trivalent Si center back-bonded to two Si atoms and one O atom near the Si(001)/SiO₂ interface, 1.2 Å into the Si from interface 1, total charge 0, reaction: Si• + H2S → Si-SH + H | r2SCAN+rVV10 + transition-state theory with a kT/h prefactor (remark: one path at one site in one model; the bonds that change differ from those named; the released atom ends up bonded, not free; not checked against measurements) | common logarithm of the zero-point-corrected back-reaction rate in s⁻¹ at 125 °C 1.3 | common logarithm of the zero-point-corrected back-reaction rate in s⁻¹ at 400 °C 6.3